DFT results

Crystal; Symmetry; Case; Theory; Remark; Result
amorphous In-Ga-Zn-O (In:Ga:Zn = 10:1:1); -; "O atom (bonded to 4 In; 2.80 Å from the defect) at an O vacancy (charge 0; the missing O was bonded to 4 In; nearest metals In at 1.8 Å, In at 2.0 Å, In at 2.4 Å, In at 2.7 Å and In at 3.9 Å)"; r²SCAN; "not checked against measurements; a learned potential made the glass; with the core hole its sign may differ"; "O 1s BE shift (initial state only) vs. mean O BE of the defect-free film 0.06 eV; O 1s binding energy shift without final-state effects, relative to the same atom in the absence of the defect 0.15 eV"
BF* + H* -> HF* + B* step on the Rh(100) slab; -; -; RPBE//rev-vdW-DF2; not checked against measurements; ΔE of reaction with adsorbates at infinite separation 1.26 eV
cubic TaC; -; vacancy-mediated Zr diffusion on the Ta sublattice, path: the lowest for long-range travel; r²SCAN; not checked against measurements; E_mig 5.37 eV
C2H4 adsorbed on bare wurtzite-phase ZnO(10-10); -; coverage 0.75 × 10¹⁴ cm⁻², molecular state; r²SCAN+rVV10; -; adsorption energy (negative if bound) -0.86 eV
c-BAs; -; C_As–C_As, charge 0, Cs symmetry, local vibrational mode: the 6th highest of 12 found about its light atoms, in a phonon gap; r²SCAN; "its lab check passed, but had no case like this; the structure may be metastable in r2SCAN; a nearby empty level may soften the modes too much; further local modes may be missing"; "change in harmonic wavenumber when both of the defect's carbon-12 atoms are replaced by carbon-13 -3.4 cm^-1; harmonic isotope shift for ¹¹B → ¹⁰B at a B atom 1.59 Å from the defect's C 9.7 cm^-1"
bare Pt(111); -; ordered monolayer of the sulfonic acid C18H38O3S (R-SO3H → RSO3* + ½ H2, R = octadecyl), 3.75 molecules per nm², 1 per cell; optB88-vdW on rev-vdW-DF2 geometries; "not checked against measurements; noisy by about 0.05 eV"; work function of the bare surface 6.00 eV
monoclinic HfO2; P21/c; Sr on Hf's site next to Ti on Hf's site, charge -1, spin 1/2, about C1 symmetry, nucleus: Hf with 7 O at 1.98 to 2.31 Å, 2.2 Å from the atom with the most spin; r²SCAN on HSE06 geometries; this charge is never the stable one; site spin magnetisation (Voronoi-cell integration) -0.012 electrons
unpassivated clean GaSb(110) surface; -; reaction Te (adatom) + Sb (top layer) → Te (top layer) + Sb (adatom) (an adatom's exchange into the top layer), A = 1.58 nm² per surface cell; rev-vdW-DF2//r²SCAN+rVV10; not checked against measurements; ΔE_rxn -0.33 eV
Co2Si; Pnma; random distribution of Si on the Co sublattice, 5% Co-site defects, equivalent to 3.1 in every 100 lattice sites, spins initialized ferromagnetically; GGA-PBEsol; -; "rms displacement u_rms of atoms from their lattice sites 0.11 Å; peak principal strain w.r.t. the perfect crystal of equal volume, any cell, error up to 2 percentage points 1.0 %"
zinc-blende CdTe; F-43m; Zn on Cd's site, charge 0, atom: Te with 1 Zn at 2.68 Å and 3 Cd at 2.85 Å, 2.7 Å from the defect; r²SCAN ΔSCF; such values missed their lab check, which had only other elements; "ΔBE(Te 3d) vs. defect-free bulk 0.06 eV; initial-state contribution to the Te 3d core-level shift relative to the perfect crystal 0.05 eV; screening contribution to the Te 3d binding-energy shift with respect to the pristine crystal 0.01 eV"
4H-SiC; -; S_C–Ti_Si, 4H polytype, charge +1, spin 1/2, on the quasi-cubic site of C and the quasi-cubic site of Si, about Cs symmetry, nucleus: C with 3 Si at 1.83 to 1.87 Å and 1 Ti at 1.97 Å, 1.97 Å from the atom with the most spin; DD-PBE0 on HSE06 geometries; not fully relaxed; "isotropic ¹³C hyperfine coupling constant -8.29 MHz; ¹³C anisotropic hyperfine parameter b (A∥ = a + 2b) 0.72 MHz; site spin magnetisation (Voronoi-cell integration) -0.009 electrons"
amorphous oxide of In and Zn in the atomic ratio 5:1; -; "O atom (bonded to 3 In and 1 Zn; 3.93 Å from the defect) at interstitial H (charge -1; as a hydroxyl; nearest metals Zn at 2.5 Å, In at 2.6 Å, In at 2.9 Å, In at 2.9 Å and In at 3.0 Å)"; LAK on r²SCAN geometries; "such values missed their lab check; a learned potential made the glass; it may ionize in a larger cell; metals trap two of the electrons, and in HSE06 such forms are almost never as stable as charge +1"; electric quadrupole coupling constant C_Q of the O-17 nucleus 2.55 MHz
third intermediate in the aqueous cleavage of the Si-O bond of SiF3-OHf(OH)3 (a cluster model of a silicate of Hf) by water (helped by H3PO4); -; "3 further explicit waters, etchant at 1 mol/L, associative path; at this point: adduct"; B3LYP-D4/C-PCM; -; Si–O_LG distance (LG: leaving group) 1.795 Å
reaction Ti(N(CH3)2)2Cl2* → Ti(CH3NCH2)(N(CH3)2)Cl2* + H* on Si-terminated C49-TiSi2(021) (axes a < c < b); -; -; RPBE//rev-vdW-DF2; the barrier may be too low, as DFT didn't follow the whole path; transition-state energy relative to the gas-phase reactant 1.36 eV
W2C; P-31m; Pt_W defect; optB86b-vdW on r²SCAN geometries; not checked against measurements; Pt impurity formation energy, referenced to bulk Pt and bulk W 1.39 eV
RhSi; Pnma; Cl_i defect, kick-out configuration with Cl on the Si site, in equilibrium with 1 bar Cl2, provided no compound precipitates; RPBE on rescaled r²SCAN geometries; not checked against measurements; "log₁₀ solubility of Cl (Cl/host atomic ratio) at 100 °C -74.3; log₁₀ solubility of Cl (Cl/host atomic ratio) at 400 °C -43.3; log₁₀ solubility of Cl (Cl/host atomic ratio) at 800 °C -28.9"